Within r2SCAN+U, rhombohedral K2MnU3O12 (R-3m) is found to have a DOS effective mass md* of the conduction band of 6.6 m0, a NC (300 K) of 4.2e+20 per cm³, an energy difference from the first conduction band to the next with the same spin of 0.02 eV, an effective mass of a hole (m*h) of 3.4 m0, a density-of-states mass md* for holes of 7.9 m0 and a NV (300 K) of 5.5e+20 per cm³. orthorhombic Ba4MgTa10O30 (Imm2) was studied in r²SCAN, where its DOS effective mass md* of the conduction band equals 1.7 m0, its NC (300 K) equals 5.8e+19 per cm³, its energy difference between the first and second conduction bands equals 0.28 eV, its effective mass of a hole (m*h) equals 2.6 m0, its density-of-states mass md* for holes equals 4.0 m0 and its NV (300 K) equals 2e+20 per cm³.